Simulation summary

According to HSE06 hybrid DFT, a hafnium dopant on an aluminum site paired with a lithium dopant on an aluminum site (HfAl–LiAl) in AlN (charge 0, spin 1/2, about C1 symmetry, nucleus: Al with 4 N at 1.87 to 1.89 Å, 1.89 Å from the atom with the most spin, the higher in isotropic coupling's size of 2 such) (remark: the isotropic part lacks core polarization) has an isotropic ²⁷Al hyperfine coupling a of -28.9 MHz and an axial ²⁷Al hyperfine coupling b (A∥ = a + 2b) of 1.24 MHz. According to DD-PBE0 on HSE06 geometries, an interstitial ruthenium atom (Ruᵢ) in α-Al₂O₃ (charge -1, spin 1/2, about C1 symmetry, nucleus: Al with 6 O at 1.86 to 2.05 Å, 2.88 Å from the atom with the most spin) (remark: this charge is never the stable one; the isotropic part lacks core polarization) has an isotropic ²⁷Al hyperfine coupling a of -10.7 MHz and an axial ²⁷Al hyperfine coupling b (A∥ = a + 2b) of 1.30 MHz. According to HSE06 hybrid DFT, an aluminum dopant on a tin site paired with an aluminum dopant on a tin site (AlSn–AlSn) in cassiterite (SnO₂) (charge 0, spin 1, about C1 symmetry, nucleus: Al with 6 O at 1.84 to 2.12 Å, part of the defect, 2.12 Å from the atom with the most spin) (remark: the isotropic part lacks core polarization) has an isotropic ²⁷Al hyperfine coupling a of -12.7 MHz and an axial ²⁷Al hyperfine coupling b (A∥ = a + 2b) of -0.43 MHz.